Simulation summary

| Formula | Space group | Functional | Result |
|---|---|---|---|
| orthorhombic Ga3Sn5 | Cmmm | DFT-r2SCAN | Fermi-level DOS including spin-orbit effects 0.45 per eV per atom |
| triclinic CsNiOs2O8 | P-1 | r2SCAN+U | Fermi-level DOS including spin-orbit effects 0.48 per eV per atom |
| Na3Pa2NpSe6 | C2/m | r2SCAN+rVV10 | Fermi-level DOS including spin-orbit effects 0.35 per eV per atom |
| Sr6Pt2N | P21/c | DFT-r2SCAN | Fermi-level DOS including spin-orbit effects 0.47 per eV per atom |
| tetragonal TaCrIr2 | I4/mmm | DFT-r2SCAN | Fermi-level DOS including spin-orbit effects 0.66 per eV per atom; cohesive energy with SOC 6.45 eV per atom |
| rhombohedral HfFeCo2 | R-3m | DFT-r2SCAN | Fermi-level DOS including spin-orbit effects 0.84 per eV per atom; cohesive energy with SOC 5.19 eV per atom |
| La3Mn4CmO12 | Pm | r2SCAN+U | Fermi-level DOS including spin-orbit effects 0.10 per eV per atom |
| orthorhombic SnSb | Cmcm | r2SCAN+rVV10 | Fermi-level DOS including spin-orbit effects 0.35 per eV per atom |
| tetragonal Ti5WGa4 | P4/mmm | DFT-r2SCAN | Fermi-level DOS including spin-orbit effects 0.39 per eV per atom |
| monoclinic CaMg3Sn2 | C2/m | DFT-r2SCAN | Fermi-level DOS including spin-orbit effects 0.27 per eV per atom |
| Tl2MnI2Br4 | C2/m | r2SCAN+U+rVV10 | Fermi-level DOS including spin-orbit effects 0.05 per eV per atom |
| tetragonal BaAu6Ge2 | P4/mmm | DFT-r2SCAN | Fermi-level DOS including spin-orbit effects 0.29 per eV per atom |
| TiNbWAl | P4mm | DFT-r2SCAN | Fermi-level DOS including spin-orbit effects 0.47 per eV per atom; cohesive energy with SOC 5.79 eV per atom |
| cubic La3Ni3Sb4 | I-43d | DFT-r2SCAN | Fermi-level DOS including spin-orbit effects 0.93 per eV per atom |
| monoclinic RhPd2Sb4 | C2/m | DFT-r2SCAN | Fermi-level DOS including spin-orbit effects 0.37 per eV per atom |
| Bi3Te2S2 | C2/m | r2SCAN+rVV10 | Fermi-level DOS including spin-orbit effects 0.56 per eV per atom |